{"formula": "low quartz (silicon(IV) oxide)", "case": "complex formed by silicon-site magnesium and oxygen-site carbon, charge -1, spin 1/2, about C1 symmetry, nucleus: O with 2 Si at 1.61 to 1.63 Å, 2.88 Å from the atom with the most spin", "xc": "DD-PBE0 on HSE06 geometries", "¹⁷O Fermi contact term [MHz]": -4.08, "axial component of the ¹⁷O hyperfine tensor, (A∥ − A_iso)/2 [MHz]": -1.89, "C_Q(¹⁷O) [MHz]": -4.37, "Voronoi spin population of the atom [electrons]": 0.010}
{"formula": "m-hafnium dioxide", "case": "hafnium-site chromium, charge +1, spin 1/2, about C1 symmetry, nucleus: O with 1 Cr at 2.08 Å and 3 Hf at 2.17 to 2.44 Å, 2.08 Å from the atom with the most spin", "xc": "DFT-HSE06", "¹⁷O Fermi contact term [MHz]": 3.32, "axial component of the ¹⁷O hyperfine tensor, (A∥ − A_iso)/2 [MHz]": 5.39, "C_Q(¹⁷O) [MHz]": -3.62, "asymmetry parameter of the electric-field-gradient (EFG) tensor": 0.07, "Voronoi spin population of the atom [electrons]": -0.011, "PAW-sphere s spin population of the atom [electrons]": -0.001}
{"formula": "alpha-aluminium oxide", "case": "complex formed by a hydrogen interstitial and oxygen-site carbon, charge 0, spin 1/2, about C1 symmetry, nucleus: O with 4 Al at 1.87 to 1.99 Å, 2.7 Å from the atom with the most spin", "xc": "DD-PBE0 on HSE06 geometries", "¹⁷O Fermi contact term [MHz]": -23.4, "axial component of the ¹⁷O hyperfine tensor, (A∥ − A_iso)/2 [MHz]": -6.23, "C_Q(¹⁷O) [MHz]": 2.29, "Voronoi spin population of the atom [electrons]": 0.035}